Simulation summary

DFT-HSE06 gives Co on Si's site in 3C-SiC (F-43m) (3C polytype, charge -1, spin 2, about D2d symmetry, nucleus: Si with 4 C at 1.85 to 1.90 Å, 3.07 Å from the atom with the most spin, mean of 4 alike) a spin density integrated over the atom's Voronoi cell of 0.021 electrons, a l = 0 projected spin population in the atom's PAW sphere of 0.002 electrons, a local p-channel spin population (PAW-sphere projection) of 0.004 electrons and a d contribution to the site's PAW-sphere spin magnetisation of 0.007 electrons.
r2SCAN on HSE06 geometries gives a pair made of a C-on-Al substitution and a C-on-O substitution in alpha-Al<sub>2</sub>O<sub>3</sub> (charge 0, spin 1/2, about C1 symmetry, nucleus: C with 1 C at 1.34 Å and 3 Al at 2.06 to 2.23 Å, part of the defect and with the most spin) a spin density integrated over the atom's Voronoi cell of 0.691 electrons.
PBEsol on HSE06 geometries gives a pair made of a C-on-Si substitution and Li in an interstitial position in α-quartz SiO<sub>2</sub> (charge 0, spin 1/2, about C1 symmetry, nucleus: Si with 4 O at 1.60 to 1.66 Å, 2.69 Å from the atom with the most spin) a spin density integrated over the atom's Voronoi cell of 0.004 electrons.
DD-PBE0 on HSE06 geometries predicts that a pair made of a Si-on-Hf antisite defect and a Si-on-Hf antisite defect in hafnon (HfSiO<sub>4</sub>) (charge +1, spin 1/2, about C1 symmetry, nucleus: Si with 4 O at 1.60 to 1.71 Å, part of the defect, 7.07 Å from the atom with the most spin) has a spin density integrated over the atom's Voronoi cell of 0.000 electrons.
r2SCAN on HSE06 geometries predicts that a pair made of a F-on-O substitution and a P-on-Si substitution in orthorhombic Si<sub>2</sub>N<sub>2</sub>O (Cmc2<sub>1</sub>) (charge -1, spin 1/2, about C1 symmetry, nucleus: Si with 1 O at 1.63 Å and 3 N at 1.71 to 1.75 Å, 3.09 Å from the atom with the most spin) (remark: this charge is never the stable one) has a spin density integrated over the atom's Voronoi cell of 0.022 electrons.
PBEsol on HSE06 geometries gives a pair made of a F-on-O substitution and a Ge-on-La substitution in hexagonal La<sub>2</sub>O<sub>3</sub> (charge +1, spin 1/2, on the O site with 6 La at a mean 2.73 Å, about Cs symmetry, nucleus: La with 6 O at 2.33 to 2.69 Å and 1 F at 2.69 Å, 3.97 Å from the atom with the most spin, mean of 2 alike) (remark: this charge is never the stable one) a spin density integrated over the atom's Voronoi cell of 0.008 electrons.
DD-PBE0 on HSE06 geometries gives a pair made of Bi on a lattice site and P on a lattice site in diamond-cubic Ge (Fd-3m) (at the measured lattice, charge +1, spin 1/2, about Cs symmetry, nucleus: Ge with 3 Ge at 2.42 to 2.44 Å and 1 Bi at 2.70 Å, 4.52 Å from the atom with the most spin, mean of 2 alike) (remark: this charge is never the stable one) a spin density integrated over the atom's Voronoi cell of 0.080 electrons.
DFT-HSE06 gives a pair made of a F-on-O substitution and a Ga-on-Mg substitution in cubic MgO (Fm-3m) (charge +1, spin 1/2, about C4v symmetry, nucleus: F with 5 Mg at 1.95 to 2.21 Å, part of the defect, 2.55 Å from the atom with the most spin) (remark: this charge is never the stable one) a spin density integrated over the atom's Voronoi cell of 0.092 electrons, a l = 0 projected spin population in the atom's PAW sphere of 0.010 electrons and a local p-channel spin population (PAW-sphere projection) of 0.029 electrons.
DD-PBE0 on HSE06 geometries predicts that Sn on Hf's site next to Sn on Hf's site in monoclinic HfO2 (P21/c) (charge +1, spin 1/2, about C1 symmetry, nucleus: Sn with 6 O at 2.03 to 2.20 Å, part of the defect, 3.88 Å from the atom with the most spin) has a spin density integrated over the atom's Voronoi cell of -0.001 electrons.
r2SCAN on HSE06 geometries gives interstitial Be in diamond cubic Si (Fd-3m) (charge +1, spin 1/2, about D3d symmetry, nucleus: Si with 4 Si at 2.35 to 2.36 Å, 5.92 Å from the atom with the most spin, mean of 2 alike) a spin density integrated over the atom's Voronoi cell of 0.008 electrons.
DFT-HSE06 gives a pair made of a Ga-on-As antisite defect and a Ga-on-As antisite defect in zincblende GaAs (F-43m) (charge +1, spin 1/2, about Cs symmetry, nucleus: Ga with 4 Ga at 2.56 to 2.91 Å, part of the defect and with the most spin) (remark: the ground state is unsure) a spin density integrated over the atom's Voronoi cell of 0.241 electrons, a l = 0 projected spin population in the atom's PAW sphere of -0.007 electrons, a local p-channel spin population (PAW-sphere projection) of 0.204 electrons and a d contribution to the site's PAW-sphere spin magnetisation of 0.010 electrons.
PBEsol on HSE06 geometries predicts that a pair made of an Al-on-Y substitution and H in an interstitial position in cubic Y<sub>2</sub>O<sub>3</sub> (charge 0, spin 1/2, on the Y site with 6 O at a mean 2.28 Å, about C1 symmetry, nucleus: Y with 6 O at 2.20 to 2.46 Å, 3.97 Å from the atom with the most spin) (remark: this charge is never the stable one) has a spin density integrated over the atom's Voronoi cell of 0.012 electrons.
r2SCAN on HSE06 geometries predicts that a pair made of an Al-on-Zr substitution and a W-on-Hf substitution in HfZrO<sub>4</sub> (Pc) (polar orthorhombic phase, Hf and Zr in alternate (001) planes, charge +2, spin 1/2, about C1 symmetry, nucleus: W with 7 O at 1.83 to 2.20 Å, part of the defect, 3.27 Å from the atom with the most spin) has a spin density integrated over the atom's Voronoi cell of -0.002 electrons.
PBEsol on HSE06 geometries predicts that a Ga-on-P substitution in zincblende InP (F-43m) (charge +3, spin 1/2, about Cs symmetry, nucleus: In with 4 P at 2.53 to 2.63 Å, 3.66 Å from the atom with the most spin, mean of 2 alike) (remark: this charge is never the stable one) has a spin density integrated over the atom's Voronoi cell of 0.004 electrons.
DFT-HSE06 gives an Au-on-Si substitution in zincblende SiGe (F-43m) (an ordered alloy, charge +1, spin 1, about C1 symmetry, nucleus: Si with 4 Ge at 2.38 to 2.40 Å, 3.99 Å from the atom with the most spin) (remark: the ground state is unsure) a spin density integrated over the atom's Voronoi cell of 0.038 electrons, a l = 0 projected spin population in the atom's PAW sphere of 0.001 electrons, a local p-channel spin population (PAW-sphere projection) of 0.012 electrons and a d contribution to the site's PAW-sphere spin magnetisation of 0.003 electrons.
DFT-HSE06 gives an Y-on-Sn substitution in rutile SnO<sub>2</sub> (charge +1, spin 1, about C2v symmetry, nucleus: Sn with 6 O at 2.04 to 2.09 Å, 3.66 Å from the atom with the most spin, mean of 4 alike) a spin density integrated over the atom's Voronoi cell of 0.000 electrons.
r2SCAN on HSE06 geometries gives a pair made of S on a lattice site and Si on a lattice site in cubic C (Fd-3m) (charge -1, spin 1/2, about Cs symmetry, nucleus: C with 3 C at 1.50 Å and 1 S at 1.97 Å, with the most spin) a spin density integrated over the atom's Voronoi cell of 0.337 electrons.
DFT-HSE06 predicts that Sc on Zr's site next to Ta on Zr's site in monoclinic ZrO2 (P21/c) (charge +1, spin 1/2, about C1 symmetry, nucleus: Ta with 7 O at 1.94 to 2.22 Å, part of the defect, 4.83 Å from the atom with the most spin) has a spin density integrated over the atom's Voronoi cell of 0.000 electrons.
DFT-HSE06 predicts that a pair made of a Hf-on-Al substitution and an Y-on-Al substitution in w-AlN (charge 0, spin 1/2, about C1 symmetry, nucleus: Hf with 4 N at 2.02 to 2.10 Å, part of the defect and with the most spin) has a spin density integrated over the atom's Voronoi cell of 0.312 electrons, a l = 0 projected spin population in the atom's PAW sphere of 0.004 electrons, a local p-channel spin population (PAW-sphere projection) of 0.015 electrons and a d contribution to the site's PAW-sphere spin magnetisation of 0.165 electrons.
DD-PBE0 on HSE06 geometries gives a pair made of a Si-on-Ga substitution and a Ga vacancy defect in 3C-GaP (charge -1, spin 1/2, about C1 symmetry, nucleus: P with 3 Ga at 2.31 to 2.33 Å, 3.63 Å from the atom with the most spin) a spin density integrated over the atom's Voronoi cell of 0.019 electrons.
DD-PBE0 on HSE06 geometries predicts that Mg on Si's site next to P on Si's site in beta-Si3N4 (P63/m) (charge 0, spin 1/2, about C1 symmetry, nucleus: Si with 4 N at 1.73 to 1.74 Å, 3.31 Å from the atom with the most spin) has a spin density integrated over the atom's Voronoi cell of -0.001 electrons.
DD-PBE0 on HSE06 geometries predicts that a pair made of an O-on-N substitution and a Si-on-B substitution in h-BN (at the measured lattice, charge -1, spin 1/2, about C1 symmetry, nucleus: Si with 2 N at 1.76 to 1.78 Å, part of the defect and with the most spin) (remark: this charge is never the stable one) has a spin density integrated over the atom's Voronoi cell of 0.488 electrons.